First-principles data

Calculations on MoI3 (space group Pmmn) with r2SCAN+rVV10 with independent particles and HSE06's gap, where absorption reaches 1 per μm (remark: by direct transitions alone, 0.16 eV above the indirect gap) yield a photon energy at which the absorption coefficient reaches 1 μm⁻¹ of 2.69 eV. Calculations on PbBi2MgTi2O9 (space group P3c1) (gap: HSE06, wavelength: 450, thickness: 500) with r2SCAN with independent particles and HSE06's gap, where absorption reaches 1 per μm yield a photon energy at which the absorption coefficient reaches 1 μm⁻¹ of 4.11 eV. Calculations on CsHgScSe3 (space group P3m1) (gap: HSE06, wavelength: 2000, thickness: 500) with r2SCAN with independent particles and HSE06's gap, where absorption reaches 1 per μm yield a photon energy at which the absorption coefficient reaches 1 μm⁻¹ of 1.93 eV. With r2SCAN with independent particles and HSE06's gap, where absorption reaches 1 per μm, we obtain for rock salt BaO a photon energy at which the absorption coefficient reaches 1 μm⁻¹ of 3.56 eV. With r2SCAN with independent particles and G0W0's gap, where absorption reaches 1 per μm, we obtain for ordered Hf0.875Zr0.125O2 (space group P1) (remark: by direct transitions alone, 0.29 eV above the indirect gap) a photon energy at which the absorption coefficient reaches 1 μm⁻¹ of 6.65 eV. With r2SCAN+U with independent particles and r2SCAN+U's gap, where absorption reaches 1 per μm, we obtain for Ba2CuO3 (space group C2/m) (remark: by direct transitions alone, 0.03 eV above the indirect gap) a photon energy at which the absorption coefficient reaches 1 μm⁻¹ of 0.69 eV. Calculations on orthorhombic Ga2Se3 with r2SCAN with independent particles and HSE06's gap, where absorption reaches 1 per μm (remark: by direct transitions alone, 0.45 eV above the indirect gap) yield a photon energy at which the absorption coefficient reaches 1 μm⁻¹ of 1.94 eV. With r2SCAN with independent particles and HSE06's gap, where absorption reaches 1 per μm, we obtain for Rb2HfO3 (space group P21) (gap: HSE06, wavelength: 470, thickness: 500) (remark: 0.70 eV above the gap) a photon energy at which the absorption coefficient reaches 1 μm⁻¹ of 5.22 eV. Calculations on Mg3Al4C4S (space group P63/mmc) (gap: HSE06, wavelength: 633, thickness: 500) with r2SCAN with independent particles and HSE06's gap, where absorption reaches 1 per μm (remark: by direct transitions alone, 1.36 eV above the indirect gap) yield a photon energy at which the absorption coefficient reaches 1 μm⁻¹ of 3.88 eV. With r2SCAN+rVV10 with independent particles and HSE06's gap, where absorption reaches 1 per μm, we obtain for LiCu4B10C10N10I5 (space group P1) (gap: HSE06, wavelength: 589, thickness: 500) a photon energy at which the absorption coefficient reaches 1 μm⁻¹ of 0.80 eV. Calculations on La3BeTiTe3S4 (space group P63) with r2SCAN with independent particles and HSE06's gap, where absorption reaches 1 per μm (remark: by direct transitions alone, 0.04 eV above the indirect gap) yield a photon energy at which the absorption coefficient reaches 1 μm⁻¹ of 1.44 eV. With r2SCAN+rVV10 with independent particles and HSE06's gap, where absorption reaches 1 per μm, we obtain for Ba3Ti3O6(BO3)2 (space group P-62m) (remark: by direct transitions alone, 0.46 eV above the indirect gap) a photon energy at which the absorption coefficient reaches 1 μm⁻¹ of 4.22 eV. With r2SCAN+U with independent particles and r2SCAN+U's gap, where absorption reaches 1 per μm, we obtain for BaLaMoTcO6 (space group Pc) (remark: by direct transitions alone, 0.26 eV above the indirect gap) a photon energy at which the absorption coefficient reaches 1 μm⁻¹ of 1.92 eV. Calculations on LaTcO5 (space group Cc) with r2SCAN with independent particles and HSE06's gap, where absorption reaches 1 per μm (remark: 0.31 eV above the gap) yield a photon energy at which the absorption coefficient reaches 1 μm⁻¹ of 2.82 eV. Calculations on InS (space group R3m) with r2SCAN+rVV10 with independent particles and HSE06's gap, where absorption reaches 1 per μm yield a photon energy at which the absorption coefficient reaches 1 μm⁻¹ of 1.74 eV. With r2SCAN with independent particles and HSE06's gap, where absorption reaches 1 per μm, we obtain for GeSiB2As4O13 (space group P1) (gap: HSE06, wavelength: 589, thickness: 500) a photon energy at which the absorption coefficient reaches 1 μm⁻¹ of 5.83 eV. Calculations on ThW6S8 (space group R-3) with an independent-particle absorption spectrum (r2SCAN, shifted to HSE06's gap) (remark: by direct transitions alone, 0.14 eV above the indirect gap) yield a photon energy at which the absorption coefficient reaches 1 μm⁻¹ of 1.48 eV. With r2SCAN with independent particles and HSE06's gap, where absorption reaches 1 per μm, we obtain for 2H beta-GaSe a photon energy at which the absorption coefficient reaches 1 μm⁻¹ of 1.94 eV. Calculations on Ba5Sn6O15 (space group P-3m1) with r2SCAN+rVV10 with independent particles and HSE06's gap, where absorption reaches 1 per μm (remark: by direct transitions alone, 0.06 eV above the indirect gap) yield a photon energy at which the absorption coefficient reaches 1 μm⁻¹ of 2.65 eV. Calculations on LaMoO3 (space group Pnma) (gap: HSE06, wavelength: 589, thickness: 500) with r2SCAN+U with independent particles and HSE06's gap, where absorption reaches 1 per μm (remark: 0.30 eV above the gap) yield a photon energy at which the absorption coefficient reaches 1 μm⁻¹ of 3.06 eV. With r2SCAN with independent particles and HSE06's gap, where absorption reaches 1 per μm, we obtain for TaW2TcS8 (space group Cmcm) (remark: by direct transitions alone, 0.89 eV above the indirect gap) a photon energy at which the absorption coefficient reaches 1 μm⁻¹ of 1.92 eV. Calculations on In3Ga9O17 (space group P63/mmc) with r2SCAN+rVV10 with independent particles and HSE06's gap, where absorption reaches 1 per μm (remark: by direct transitions alone, 0.49 eV above the indirect gap) yield a photon energy at which the absorption coefficient reaches 1 μm⁻¹ of 2.97 eV. Calculations on CoOs2As6 (space group P-1) (gap: HSE06, wavelength: 248, thickness: 500) with r2SCAN with independent particles and HSE06's gap, where absorption reaches 1 per μm (remark: by direct transitions alone, 0.29 eV above the indirect gap) yield a photon energy at which the absorption coefficient reaches 1 μm⁻¹ of 1.37 eV. With r2SCAN+rVV10 with independent particles and HSE06's gap, where absorption reaches 1 per μm, we obtain for NbOF (space group P63mc) a photon energy at which the absorption coefficient reaches 1 μm⁻¹ of 1.91 eV. With r2SCAN+rVV10 with independent particles and HSE06's gap, where absorption reaches 1 per μm, we obtain for InTe (space group R3m) a photon energy at which the absorption coefficient reaches 1 μm⁻¹ of 1.27 eV. With r2SCAN with independent particles and HSE06's gap, where absorption reaches 1 per μm, we obtain for NaScTi15O32 (space group Pmm2) (gap: HSE06, wavelength: 589, thickness: 500) (remark: by direct transitions alone, 0.04 eV above the indirect gap) a photon energy at which the absorption coefficient reaches 1 μm⁻¹ of 4.63 eV. With r2SCAN with independent particles and r2SCANh's gap, where absorption reaches 1 per μm, we obtain for Cd2Sn2GeTe3Se2 (space group R3m) (gap: own, wavelength: 589, thickness: 500) (remark: by direct transitions alone, 0.05 eV above the indirect gap) a photon energy at which the absorption coefficient reaches 1 μm⁻¹ of 1.33 eV. With r2SCAN+rVV10 with independent particles and HSE06's gap, where absorption reaches 1 per μm, we obtain for Ba10ThTe24 (space group P422) (remark: by direct transitions alone, 1.03 eV above the indirect gap) a photon energy at which the absorption coefficient reaches 1 μm⁻¹ of 1.85 eV. Calculations on NaAu3Ga4S8 (space group Pbam) (gap: own, wavelength: 589, thickness: 500) with r2SCAN with independent particles and r2SCANh's gap, where absorption reaches 1 per μm yield a photon energy at which the absorption coefficient reaches 1 μm⁻¹ of 2.80 eV. Calculations on ordered In0.5Al0.5S (space group R3m) with r2SCAN with independent particles and HSE06's gap, where absorption reaches 1 per μm (remark: by direct transitions alone, 0.89 eV above the indirect gap) yield a photon energy at which the absorption coefficient reaches 1 μm⁻¹ of 2.81 eV. Calculations on Cu12Ti5O16 (space group I23) with r2SCAN with independent particles and HSE06's gap, where absorption reaches 1 per μm (remark: by direct transitions alone, 0.22 eV above the indirect gap) yield a photon energy at which the absorption coefficient reaches 1 μm⁻¹ of 3.57 eV. Calculations on Ti5WO13 (space group C2) (gap: HSE06, wavelength: 589, thickness: 500) with r2SCAN with independent particles and HSE06's gap, where absorption reaches 1 per μm (remark: 0.37 eV above the gap) yield a photon energy at which the absorption coefficient reaches 1 μm⁻¹ of 3.89 eV.